Computed values

clean Ge(100)-p(2×2) with buckled dimers, recoil ejection of Ge from the surface, kick along the outward normal to the Ge atom, which has 3 Ge-Ge bonds to the surface and is outermost, 1.28 nm² cell at 0 K, one trajectory after a recoil of 6.674 eV
functional: r2SCAN molecular dynamics
magnetization integrated over the atomic spheres of the Ge at 13.92 fs: 0.00 μB
magnetization integrated over the atomic spheres of the Ge at 25.88 fs: 0.00 μB
magnetization integrated over the atomic spheres of the Ge at 42.75 fs: 0.38 μB
magnetization integrated over the atomic spheres of the Ge at 63.22 fs: 0.57 μB
magnetization integrated over the atomic spheres of the Ge at 82.89 fs: 0.62 μB
magnetization integrated over the atomic spheres of the Ge at 109.53 fs: 0.68 μB